formula; space group; case; functional; result; experiment
POF3; P-3m1; -; CCSD(T); lattice energy by CCSD(T) 40.6 kJ/mol; -
zinc-blende ZnS; F-43m; kelvin: 1200; lattice Monte Carlo; "solubility of the magnesium compound in the host 28.1 %; share of the host in the rock salt beside it 0.1 %; free energy to dissolve the first formula unit, beyond the entropy of mixing 181 meV"; -
ZnO; -; -; r2SCAN meta-GGA; "density-of-states mass of the electrons 0.20 mₑ; density-of-states mass of the holes 2.94 mₑ; static permittivity 9.1"; static permittivity 8.75
wurtzite ZnSe; P63mc; -; r2SCAN meta-GGA; net moment 0.00 μB per atom; -
In2GaP3; Imm2; -; r2SCAN meta-GGA; "density-of-states mass of the electrons 0.10 mₑ; density-of-states mass of the holes 0.65 mₑ; static permittivity 12.4"; -
Ga4As3P; P-43m; gap: own, wavelength: 589, thickness: 500; PBE with spin-orbit coupling, by independent particles and with the shift to r2SCAN's gap; electronic permittivity by independent particles with spin-orbit coupling 11.64; -
alpha-LiFePO4; -; element: Li; PBEsol with each end's own U and V; mean voltage for removing all the Li, by PBEsol+U+V 3.38 V; -
fcc Pb; -; resistance: 4, gap: 1.58; scqubits; "limiting temperature of the qubit 1.08 K; common logarithm of the relaxation time in μs that quasiparticles allow at 0.5 K 10.8"; -
InAs; -; inversion: 0.41, field: 1.5; an eight-band model; computed gap of the junction's crystal 0.41 eV; -
cubic perovskite SrVO3; -; -; r2SCAN meta-GGA; energy of formation -3.04 eV per atom; -
rhombohedral La2NiMnO6; R-3; -; UppASD; Curie temperature by spin Monte Carlo 406 K; La2NiMnO6 (B-site ordered perovskite): Curie temperature 280 K
perovskite KNiF3; Pm-3m; -; Exact exchange alone, on PBE+U's orbitals; coupling between nearest neighbours by exact exchange alone (positive if antiferromagnetic) -8.1 meV; -